Computed values

With GGA-PBE, we obtain for cubic diamond (C) (at 2 gigapascals) an average electronic part of the relative permittivity of 5.850, an isotropically averaged refractive index n(λ → ∞) of 2.419 and a birefringence n$_∥$ − n$_⊥$ relative to the optic axis of 0.000. In the lab, C (diamond, Fd-3m) at ambient pressure shows an electronic permittivity of 5.66 (square of refractive index) and a refractive index of 2.417 (visible light). In the lab, C (graphite, P63/mmc) at ambient pressure shows a size of the birefringence of 0.5 (single crystal). With LDA, we obtain for NaAgBr$_2$ (P4/mmm) an average electronic part of the relative permittivity of 4.840, an isotropically averaged refractive index n(λ → ∞) of 2.200 and a birefringence n$_∥$ − n$_⊥$ relative to the optic axis of 0.007.